First-principles data

CoMn3O8 [No. 186]; r2SCAN+U; B/G 1.74; longitudinal acoustic velocity 7.51 km s⁻¹; v_t 4.29 km s⁻¹; Debye-averaged speed of sound 4.76 km s⁻¹; characteristic Debye temperature Θ 662 K; minimum lattice thermal conductivity 1.9 W m⁻¹ K⁻¹
O1-NiO2 [P-3m1]; r2SCAN+U+rVV10; B/G 1.57; longitudinal acoustic velocity 5.50 km s⁻¹; v_t 3.23 km s⁻¹; Debye-averaged speed of sound 3.58 km s⁻¹; characteristic Debye temperature Θ 501 K; minimum lattice thermal conductivity 1.5 W m⁻¹ K⁻¹